Hg₃ZnS₂Se₂ (Pmm2, orthorhombic) by r2SCAN => a-axis lattice constant 4.143 Å, length of lattice vector b 8.404 Å, cell length c 5.950 Å
CaFeCoC₂ (I4̄m2, tetragonal), (100)-oriented surface, 8.5 Å thin film by PBEsol => electron work function 4.30 eV